Calculated properties

TASK run on an O vacancy with added N near the interface of amorphous HfO2 on amorphous In2O3, 0.0 Å into the amorphous HfO2 from interface 1 (remark: one site in one model; shallow levels aren't counted; includes a wider rearrangement of the stack) finished: stable charge with the Fermi level at the VBM of amorphous In2O3 = 4 e, stable charge with the Fermi level at the CBM of amorphous In2O3 = -1 e
r²SCAN with half a core hole run on amorphous In-Ga-Zn oxide (In:Ga:Zn = 2:1:1), O atom (neighbours Ga at 1.97 Å (which has 4 O), In at 2.19 Å (5 O), In at 2.24 Å (6 O), In at 2.34 Å (6 O)), defect-free, quenched sample 2, 1 eV broadening, energy scale calibrated to ZnO's measured peak (remark: not checked against measurements; a learned potential made the glass) finished: peak cross-section of the O K-edge absorption (1st of 3 peaks) = 1.04 Mb, peak cross-section of the O K-edge absorption (2nd of 3 peaks) = 1.27 Mb, peak cross-section of the O K-edge absorption (3rd of 3 peaks) = 0.52 Mb